Simulation summary

r2SCAN, Reuss's bound at 300 K gives FeB-type hafnium monosilicide a Reuss bulk modulus at 300 K by r2SCAN of 153.8 GPa.